Crystal; Space group; System; Functional; Result
MoTi(010) surface; Cmmm; 6.9 Å slab; PBEsol; work function 4.77 eV
In5NP2As2; R3m; (11-20) surface, 8.3 Å film; PBE; theoretical smallest valence-to-conduction band gap at the same k-point 0.718 eV
In4CuAg; -; (100) thin film, approximately 10 Å thick, with Al on the outermost In sites; r²SCAN; work function 4.21 eV
A15 PbNb3; Pm-3n; -; PBEsol; largest normal-mode wavenumber at the simulation cell's Brillouin-zone center 188.1 1/cm
NbTi2HfN4(010) surface; C2/m; 6.1 Å slab; PBEsol; work function 3.29 eV
In2AlGa3Sb2As4; C2; -; r²SCAN; average volume per atom 26.7 Å^3/atom
ScInGa2N4; Pm; -; r²SCAN; mean clamped-ion dielectric constant 6.175
ordered CdS0.5Se0.5(11-20) surface; R-3m; 3.9 Å slab; PBEsol; theoretical smallest valence-to-conduction band gap at the same k-point 0.948 eV
Pt2SnS2Se4; C2; free-standing 2D crystal, layer number N = 1; HSE06@PBE; theoretical band gap 2.35 eV
ordered NbAs1.5P0.5; Cm; -; HSE06; theoretical band gap 0.00 eV
hcp Cu; -; neutral Cu interstitial (Cu_i), 36-atom supercell, elemental reference states; ADP (force field); E_form 3.68 eV
ordered W0.5Mo0.5Ge0.5Si1.5(110) surface; P4mm; 9.2 Å slab; PBE; DOS within ~0.2 eV of EF 0.518 states/eV per atom
rutile GeO2(100) surface; P42/mnm; 11.1 Å slab; PET-OMat-S (machine-learned potential); surface energy 0.84 J/m2
Zr2CN; R-3m; B substituting for C, 1 in 7; SevenNet-0 (machine-learned potential); substitution energy E_sub 0.74 eV
Al4PAs2Sb; P-42m; neutral As-on-Sb antisite, 64-atom cell; r²SCAN; "mean radial displacement of the defect's first coordination shell (positive outward) -0.139 Å; maximum change in position of a host atom 0.139 Å"
SbNbN2Cl2; R3m; free-standing 2D crystal, layer number N = 1; SevenNet-0+D3(BJ) (machine-learned potential); formation energy per atom -0.61 eV/atom